Crystal & Method & Remark & Single-step barrier height in enthalpy at 298 K [kJ mol⁻¹] \\
\hline
gas-phase reaction Zr(NHMe)(NMe2)3 → ZrH(NMe2)3 + HN=CH2 & r2SCAN-D4//PBE0-D3(BJ) & not checked against measurements; the saddle lies below the separated products & 175.3 \\